Simulation summary

Ti2PtNiSi2 (Pmc2_1), neutral titanium-on-platinum antisite, 24-atom cell, chemical potentials of the pure elements / MACE-MPA-0 (machine-learned potential) / E_f: 1.5 eV
TaWAl10 (P312), neutral aluminum vacancy (site 1 of 5), 36-atom cell, chemical potentials of the pure elements / MACE-MPA-0 (machine-learned potential) / E_f: 1.8 eV